| Formula | System | Functional | Remark | Result |
|---|---|---|---|---|
| uncovered (111) face of CoSi2 with a terminal silicon–cobalt–silicon trilayer | I atom (bonded to Co and Si of the surface) of reacted TiI4 (split into I3Ti (on Co and Si) and I (on Co and Si)), coverage 0.91 × 10¹⁴ cm⁻² | r2SCAN ΔSCF on r2SCAN+rVV10 geometries | not checked against measurements; other products may be lower | core-level I 3d5/2 binding-energy shift (relative to I bonded to Ti in gaseous titanium tetraiodide, after adding the adsorbate-free surface's work function) -1.39 eV; initial-state part of the I 3d5/2 shift (relative to I bonded to Ti in gaseous titanium tetraiodide, after adding the adsorbate-free surface's work function) 0.95 eV; final-state (screening) part of the I 3d5/2 shift (relative to I bonded to Ti in gaseous titanium tetraiodide, after adding the adsorbate-free surface's work function) -2.34 eV |
| amorphous In-Ga oxide (In:Ga = 3:1) | O atom (bonded to 2 In and 2 Ga at 1.96 to 2.20 Å), defect-free, quenched sample 8 | r²SCAN | such values missed their lab check; a learned potential made the glass | NQCC C_Q for ¹⁷O 2.73 MHz; electric field gradient asymmetry parameter 0.66 |
| O_i near the interfaces of the Hf0.5Zr0.5O2/SiO2/Si(001) stack | 1.5 Å into the amorphous SiO2 from interface 3, the second interface of SiO2 with Hf0.5Zr0.5O2, bonded to 1 O + 1 Si at charge 0, bonded to 2 Si at charge -2 | HSE06 | one site in one model; one charge is only metastable; not converged with the cell's size; this method missed its lab check; includes rebonding | ΔQ (0/-1) 7.1 amu^½ Å |
| interstitial H in amorphous In-Ga-Sn oxide (In:Ga:Sn = 4:1:1) | mean over sites | r²SCAN | a learned potential made the glass; not checked against measurements; in r2SCAN it would probably ionise first at most sites | lowest barrier for a single H hop between metal atoms, charge state -1 0.78 eV |